Calculated properties

vdW-DF-cx predicts that the (111) face of potassium sulfide (K₂S) [#225] (16.6 Å film) (remark: doubtful) has a theoretical Eg^dir of 2.722 eV.

AM05 predicts that Sr2NF [R-3m] has a theoretical Eg of 1.5 eV.

LDA gives an As-for-Se substitution (As_Se) in a sheet of niobium diselenide (NbSe₂) (under -0.75% of biaxial strain in its plane, 7.14% As) a geometric thickness (center to center of the outermost atoms) of 3.473 Å, an average of the 3 shortest interatomic distances from the doping site of 2.570 Å and a change in the in-plane area per atom of 0.000 %.

HSE06 gives a free-standing 2D crystal of TiAsCl a theoretical widest band gap in the vicinity of the Fermi level of 1.327 eV and a theoretical energy gap between occupied and unoccupied states of 1.327 eV.

PBE predicts that BaHgO2 [R-3m] has a ΔEf of -1.6 eV atom⁻¹.

WC gives TiWO₄ (100) [#119] (3.9 Å film) (remark: doubtful: it includes the strain energy of another functional's geometry) a surface energy γ of 1.0 J m-2.

PET-OMAD-S (machine-learned potential) gives a neutral Sn vacancy in SnGeSi4 [P-1] (36-atom cell, from the pure elements) an energy of formation of 3.0 eV.

PBE predicts that Ga₃AlN₄ (010) [#8] (4.8 Å film) has an EA of 4.1 eV.

RPBE gives a slab model of the (110) surface of FeCo (about 8 Å thick, with Al for the outermost Fe) a theoretical Eg of 0.0 eV.

PBEsol gives S substituting for Se in MgSe2O5 [Pbcn] (1 in 8) a lattice parameter a of 6.792 Å, a b-axis lattice constant of 10.36 Å, a unit-cell parameter c of 6.007 Å, an average of the 3 shortest interatomic distances from the doping site of 1.566 Å and a change in average atomic volume of -0.913 %.

SCAN gives Zr substituting for Hf (4-fold site) in Hf3Ge2 [P4/mbm] (1 in 18) (remark: doubtful: it includes the strain energy of another functional's geometry) a ΔE_sub of -0.2 eV.

PBE+D3(BJ) gives a free-standing 2D crystal of BiSbSe₂Te [#12] (2 layers) an electron effective mass of 0.10 mₑ.

PBE+D3(BJ) predicts that a free-standing 2D crystal of GaInSeTe [#8] (1 layer) has a theoretical Eg^dir of 1.162 eV.

PBEsol gives the (100) surface of HgTe [I-4m2] (8.8 Å film) an average nearest-neighbour interatomic distance of 2.971 Å, an extent of the slab's atomic coordinates along the surface normal of 6.196 Å and a shortest interatomic distance of 2.940 Å.

LDA gives C40 tantalum disilicide (0001) [#181] (6.6 Å film) (remark: doubtful: it includes the strain energy of another functional's geometry) a surface energy γ of 2.7 J m-2.

r2SCAN+D3(BJ) predicts that a sheet of In2SeS [R3m] (2 layers) (remark: doubtful) has an EA of 4.7 eV.